DFT results

With DFT-r2SCAN, we obtain for Y2ScN3 in P-3m1 a r2SCAN-calculated ε<sub>inf</sub> of 9.93.

Calculations on the (20-1) surface plane of CoY<sub>2</sub> in C2/m with DFT-r2SCAN (remark: on (20−1), next to Y) yield a CH<sub>4</sub> dissociation barrier relative to the adsorbed molecule at the r2SCAN level of 0.79 eV, a dissociative adsorption barrier of gas-phase CH<sub>4</sub> (r2SCAN) of 0.714 eV and an energy of the CH<sub>4</sub> dissociation transition state with the r2SCAN functional of 0.71 eV.

Calculations on Cu2ZnSiTe2S2 in C2 with DFT-HSE06 yield a valence-band N<sub>v</sub>*K* at the HSE06 level of 0.9, a smallest eigenvalue of the HSE06 hole effective mass tensor of 0.49 m₀, a HSE06 hole effective mass along the heaviest direction of 1.18 m₀, a smallest HSE06 direct gap between the top two valence bands near the band edge of 0.11 eV, an assured HSE06 complexity factor for holes of 0.9 and an assured hole density-of-states effective mass (HSE06) of 0.60 m₀.

Calculations on ZnLuRbSe<sub>3</sub> in Cmcm with DFT-HSE06 yield a theoretical band gap of 3.13 eV.